DFT results

Crystal & Symmetry & System & Theory & Work function φ [eV] \\
\hline
ScS & P63/mmc & (11-20) surface, 7.2 Å film & HSE06 & 2.85 \\